Within r²SCAN, RuB (P-6m2) (-2% biaxial strain in the (10-10) plane) is found to have an electronic density of states near the Fermi level (within about 0.2 eV) of 0.272 states/eV per atom, an average Fermi velocity of 6.929 10⁵ m/s, an energy relative to the unstrained structure of 18.62 meV per atom and an average in-plane stress (tensile positive) of -15.33 GPa. Within BEEF-vdW, In2NP (P3m1) (at 1.5 GPa) (remark: without LO-TO splitting) is found to have an ω_max(Γ) of 509 1/cm. Hf2NS (P63/mmc) was studied in GGA-PBEsol, where its bulk modulus K equals 199 GPa. VAu3 (P4/mmm) (on the lattice of NbAu3) was studied in HSE, where its calculated band-gap energy equals 0.00 eV.